Calculated properties

| Compound | Space group | Method | Remark | Heat of formation [eV atom⁻¹] |
|---|---|---|---|---|
| Zr7ScPb8 intermetallic | Cm | DFT (r2SCAN) | - | -0.2 |
| YSc3Pt4Ag4 intermetallic | Cm | hybrid DFT (HSE06) | - | -0.9 |
| MgGa2SnAs4 | I-42m | r²SCAN+D3(BJ) | doubtful: it includes the strain energy of another functional's geometry | -0.4 |
| ordered BaZn0.5Cd0.5OS | Cm | SevenNet-0+D3(BJ) (machine-learned potential) | - | -1.8 |
| tantalum niobium palladium sulfide TaNbPdS6 | Cm | rVV10 | - | -0.9 |
| Sr8N4O | F-43m | mBEEF | doubtful: it includes the strain energy of another functional's geometry | -1.0 |
| ZnHgSSe | Cc | WC | doubtful: it includes the strain energy of another functional's geometry | -0.5 |
| Ca3Ag2Al7 intermetallic | R-3m | PET-OMAD-S (machine-learned potential) | - | -0.3 |
| V5Sn | Cmmm | TM | doubtful: it includes the strain energy of another functional's geometry | -0.1 |
| Ta4AuC3 | P63/mmc | WC | doubtful: it includes the strain energy of another functional's geometry | -0.6 |
| SrZnO2 | P3121 | hybrid DFT (HSE06) | - | -2.1 |
| CdPb4Te2S3 | Immm | DFT (r2SCAN) | - | -0.6 |